Calculated properties

HSE predicts that orthorhombic TiAg₂Se₃ [Cmc2₁] has a calculated smallest direct gap of 1.014 eV.
HSE gives rhombohedral AlCdPTe [R3m] a calculated smallest direct gap of 1.067 eV.